Ba3 O1 Zn1 in Pm-3m was studied in DFT (r2SCAN), where its density equals 5.038 g cm⁻³, its mean NN distance equals 2.955 Å, its unit-cell edge length a equals 5.458 Å and its average of the 2 shortest interatomic distances from the Ba site equals 2.729 Å.
Cu2 La1 Pt1 in R3m was studied in BLYP, where its formation enthalpy equals -0.65 eV/atom.
GaAl5N5As in R3 was studied in SG4, where its hole effective mass (harmonic mean over directions) equals 0.690 m₀.
Ag1 Au5 in P2/m was studied in WC, where its average DOS within approximately ±0.4 eV of the Fermi level equals 0.296 states/eV per atom.
Within DFT (r2SCAN), F5 Pd1 Rb2 in P4/mmm is found to have a unit-cell edge length a of 6.047 Å, a lattice constant c of 4.221 Å, a density of 4.006 g cm⁻³, a mean NN distance of 2.241 Å, a minimum distance from Rb to its nearest neighbors of 3.009 Å and a longest center-to-vertex distance in the Rb coordination polyhedron of 3.023 Å.
Within DFT-PBEsol, NbRhZn in I4mm is found to have a K_0 of 189 GPa.
Within DFT-PBEsol, Ga1 Sn1 Ti4 in P-6m2 ((11-20) plane strained biaxially by -1.5%) is found to have a lowest zone-center optical phonon frequency (negative if imaginary) of 83.59 cm-1.
Within r2SCAN+rVV10, SbGaTe3 in P21/m is found to have a formation enthalpy of -0.17 eV/atom.
Ag2 S2 Se2 Si1 Zn1 in C2 was studied in hybrid DFT (HSE06), where its theoretical electronic band gap equals 2.33 eV.
Within PET-MAD-S 1.6 (machine-learned potential), Pd1 Sr2 in I4/mcm is found to have a Hill-averaged shear modulus G_H of 12.26 GPa, a modulus of elasticity (Hill average) of 32.27 GPa, a C11 of 61.59 GPa, a C12 of 18.59 GPa, a C13 of 13.51 GPa and a C33 of 50.28 GPa.
Al2 Ga1 Zr1 in Fmmm was studied in MS-PBEl, where its average DOS within approximately ±0.4 eV of the Fermi level equals 0.330 states/eV per atom.
Within DFT (LDA), Pb1 Si1 Sn2 in P3m1 (keeping the Sn2GeSi lattice) is found to have a theoretical electronic band gap of 0.00 eV.
F6 Li1 Mo1 Rb2 in Fm-3m (keeping the K2LiMoF6 lattice) was studied in DFT (r2SCAN), where its lowest zone-center optical phonon frequency (negative if imaginary) equals 108.2 cm-1.
Within DFT (r2SCAN), Hf1 Ir2 Ti1 Y1 in I-4m2 is found to have a product of resistivity and electron mean free path along the c direction of 16.74 10⁻¹⁶ Ω m².
Within SevenNet-0 (machine-learned potential), MgTi2Cr in P4/mmm is found to have a Hill-averaged shear modulus G_H of 41.48 GPa, a modulus of elasticity (Hill average) of 111.1 GPa, a C11 of 213.4 GPa, a C12 of 78.70 GPa, a C13 of 88.38 GPa and a C33 of 130.1 GPa.
Ba1 Cd1 F4 in Cmc2_1 was studied in DFT-PBEsol, where its static k value equals 11.0.
Ba1 Cu2 S3 Se1 Si1 in P1 was studied in DFT-PBEsol, where its theoretical electronic band gap equals 1.47 eV.
Within PET-MAD-S 1.6 (machine-learned potential), Ca2 Cu1 O3 in Immm (uniaxial strain ε = +0.5% along [001]) is found to have a total energy per atom referenced to zero strain of 0.200 meV atom⁻¹ and a uniaxial normal stress (compression negative) of 1.034 GPa.
Be1 Hg3 S3 Te1 in R3m (-2.4% [1-100] uniaxial strain, lateral dimensions fixed) was studied in MACE-MPA-0 (machine-learned potential) (remark: without LO-TO splitting), where its highest phonon wavenumber at q = 0 (without LO–TO splitting) equals 458 cm-1.
Within DFT-PBEsol, Ag4 Ca1 P2 in Cmmm ((001) plane strained biaxially by -1.6%) is found to have an average DOS within approximately ±0.2 eV of the Fermi level of 0.237 states/eV per atom, a total energy per atom referenced to zero strain of 4.148 meV atom⁻¹ and a half-trace of the in-plane stress tensor (compression negative) of -2.481 GPa.
Within PET-MAD-S 1.6 (machine-learned potential), Cd1 Sn1 Te4 Zn2 in C2/m (remark: without LO-TO splitting) is found to have a highest phonon wavenumber at q = 0 (without LO–TO splitting) of 141 cm-1.
α-GeTe in R3m (+0.75% shear strain between [0001] and [1-100]) was studied in PET-OMAD-S (machine-learned potential), where its lowest zone-center optical phonon frequency (negative if imaginary) equals 74.28 cm-1.
Within HSEsol, Al2 Cr1 N3 Y6 in C2/m (remark: not the ground state; doubtful: the cell and its end members may not have kept one structure) is found to have a ΔE_mix vs. R-3m Y2CrN and R-3m Y2AlN of -6.172 meV atom⁻¹.
Ba1 O6 Sr1 Zr2 in Imm2 was studied in MACE-MPA-0 (machine-learned potential), where its volume per atom equals 14.9 Å^3/atom.